Q: What does harmonic transition-state theory on rev-vdW-DF2 give for the reaction AlCpI2* → AlI2* + (Cp)* on Al-terminated Al3Ta(110) (remark: this method missed its lab check on barriers)?
A: The log10 of the forward rate constant in s⁻¹ (200 °C) is 7.9, the log10 of the forward rate constant in s⁻¹ (300 °C) is 8.7, the log10 of the forward rate constant in s⁻¹ (400 °C) is 9.3, the log10 of the backward rate constant in s⁻¹ (300 °C, per site at unit coverages) is 10.5 and the log10 of the reaction probability per collision from the gas (300 °C) is 0.0.

Q: What does harmonic transition-state theory on optB88-vdW//rev-vdW-DF2 give for the reaction Ru(PhEt)(chd)* → Ru(cyclo[CH2CHCHCHCHCH])(PhEt)* + H* on Ru(0001) precovered with 10.1 H per nm² (1.59 nm² cell, PhEt: ethylbenzene, chd: 1,3-cyclohexadiene) (remark: the same calculation in rev-vdW-DF2 missed its lab check on clean surfaces' barriers; the search may have missed a lower arrangement of the layer; may be too fast, as any rise to the separated fragments isn't counted)?
A: The log10 of the forward rate constant in s⁻¹ (200 °C) is 3.1, the log10 of the forward rate constant in s⁻¹ (300 °C) is 4.8 and the log10 of the forward rate constant in s⁻¹ (400 °C) is 6.0.

Task: estimate the harmonic transition-state theory on rev-vdW-DF2 result for the surface reaction MoOCl4_ads → MoCl4_ads + O_ads on Mo(110) with 8.0 × 10¹⁴ cm⁻² of preadsorbed Cl (1.12 nm² cell) (remark: this method missed its lab check on clean surfaces' barriers; the layer rearranges into a higher form than its reference, and a lower one may exist; an adsorbed state may be short-lived; may be too fast, as any rise to the separated fragments isn't counted).
Answer: log10 of the forward rate constant in s⁻¹ (200 °C) 8.4, log10 of the forward rate constant in s⁻¹ (300 °C) 9.3 and log10 of the forward rate constant in s⁻¹ (400 °C) 9.9

Task: estimate the harmonic transition-state theory on r2SCAN+rVV10//rev-vdW-DF2 result for the reaction SiN(CH3)2* + H* → HN(CH3)2* + Si* on Si-terminated C54-TiSi2(111) (remark: the same calculation in rev-vdW-DF2 missed its lab check on barriers; the saddle is only one stage's, and another may be higher; DFT didn't follow the whole path).
Answer: log10 of the forward rate constant in s⁻¹ (200 °C, per site at unit coverages) 0.8, log10 of the forward rate constant in s⁻¹ (300 °C, per site at unit coverages) 2.8 and log10 of the forward rate constant in s⁻¹ (400 °C, per site at unit coverages) 4.3

Q: What does harmonic transition-state theory on rev-vdW-DF2 give for the elementary step NH(ads) + O(ads) → OH(ads) + N(ads) on Ir(211) (remark: this method missed its lab check on barriers)?
A: The log10 of the forward rate constant in s⁻¹ (200 °C, per site at unit coverages) is 1.7, the log10 of the forward rate constant in s⁻¹ (300 °C, per site at unit coverages) is 3.5, the log10 of the forward rate constant in s⁻¹ (400 °C, per site at unit coverages) is 4.8 and the log10 of the backward rate constant in s⁻¹ (300 °C, per site at unit coverages) is 4.9.

Task: estimate the harmonic transition-state theory on r2SCAN+rVV10//rev-vdW-DF2 result for the surface reaction Al(CH3)3Cl(ads) + Rh(CO)2(ads) → Al(CH3)2Cl(ads) + Rh(CH3)(CO)2(ads) on Rh(111) (remark: the same calculation in rev-vdW-DF2 missed its lab check on barriers; a pose with a barely broken bond is lower; the barrier may be too low, as DFT didn't follow the whole path; only an estimate, as no saddle converged; the slab's lower magnetic state isn't used).
Answer: log10 of the forward rate constant in s⁻¹ (200 °C, per site at unit coverages) 10.0, log10 of the forward rate constant in s⁻¹ (300 °C, per site at unit coverages) 10.5 and log10 of the forward rate constant in s⁻¹ (400 °C, per site at unit coverages) 10.8

Q: What does harmonic transition-state theory on RPBE//rev-vdW-DF2 give for the dissociation of adsorbed Al(N(CH3)2)F2 into adsorbed Al(N(CH3)2)F and F on Al/Co-terminated CoAl(110) (remark: no saddle was found on the path)?
A: The log10 of the forward rate constant in s⁻¹ (200 °C) is 6.0, the log10 of the forward rate constant in s⁻¹ (300 °C) is 7.4, the log10 of the forward rate constant in s⁻¹ (400 °C) is 8.5, the log10 of the backward rate constant in s⁻¹ (300 °C, per site at unit coverages) is 11.8 and the log10 of the reaction probability per collision from the gas (300 °C) is -1.7.

Q: What does harmonic transition-state theory on rev-vdW-DF2 give for the reaction OCHNCHO* → CHNCHO* + O* on Cu(111) (remark: this method missed its lab check on barriers)?
A: The log10 of the forward rate constant in s⁻¹ (200 °C) is -10.5, the log10 of the forward rate constant in s⁻¹ (300 °C) is -6.4, the log10 of the forward rate constant in s⁻¹ (400 °C) is -3.5 and the log10 of the backward rate constant in s⁻¹ (300 °C, per site at unit coverages) is 9.5.

Task: estimate the harmonic transition-state theory on r2SCAN+rVV10//rev-vdW-DF2 result for the reaction SiBr3N(CH3)2* → SiBr2N(CH3)2* + Br* on Si-terminated hexagonal MoSi2(10-11) (remark: the same calculation in rev-vdW-DF2 missed its lab check on barriers; the saddle is mainly another motion than the bond's breaking).
Answer: log10 of the forward rate constant in s⁻¹ (200 °C) 4.5, log10 of the forward rate constant in s⁻¹ (300 °C) 5.7, log10 of the forward rate constant in s⁻¹ (400 °C) 6.6 and log10 of the reaction probability per collision from the gas (300 °C) -6.3

Task: estimate the harmonic transition-state theory on optB88-vdW//rev-vdW-DF2 result for the surface reaction AlH(CH3)2* + TiBr4* → AlH(CH3)2Br* + TiBr3* on the Al-terminated γ-TiAl(110) surface (remark: the same calculation in rev-vdW-DF2 missed its lab check on barriers; the barrier may be too low, as DFT didn't follow the whole path).
Answer: log10 of the forward rate constant in s⁻¹ (200 °C, per site at unit coverages) -0.5, log10 of the forward rate constant in s⁻¹ (300 °C, per site at unit coverages) 1.8 and log10 of the forward rate constant in s⁻¹ (400 °C, per site at unit coverages) 3.4

Q: What does harmonic transition-state theory on RPBE//rev-vdW-DF2 give for the reaction Al(C2H5)(Cp)* → Al(Cp)* + C2H5* on Al/Ni-terminated NiAl(110)?
A: The log10 of the forward rate constant in s⁻¹ (200 °C) is 8.2, the log10 of the forward rate constant in s⁻¹ (300 °C) is 8.8, the log10 of the forward rate constant in s⁻¹ (400 °C) is 9.3 and the log10 of the backward rate constant in s⁻¹ (300 °C, per site at unit coverages) is 6.3.

Q: What does harmonic transition-state theory on optB88-vdW//rev-vdW-DF2 give for the reaction Ti(NH2)(Cp)* → TiCp(NH)* + H* on N/Ti-terminated TiN(100) (remark: the same calculation in rev-vdW-DF2 missed its lab check on barriers)?
A: The log10 of the forward rate constant in s⁻¹ (200 °C) is 2.3, the log10 of the forward rate constant in s⁻¹ (300 °C) is 4.1, the log10 of the forward rate constant in s⁻¹ (400 °C) is 5.4 and the log10 of the backward rate constant in s⁻¹ (300 °C, per site at unit coverages) is 7.3.